Simulation summary

crystal & symmetry & system & method & nearest-neighbour Ta–Se distance, charge state +2 [angstrom] & Ta off-site displacement, q = +2 [angstrom] \\
\hline
rhombohedral Bi$_{2}$Se$_{3}$ & R-3m & tantalum at the bismuth position & DD-RSH-CAM & 2.53 & 0.15 \\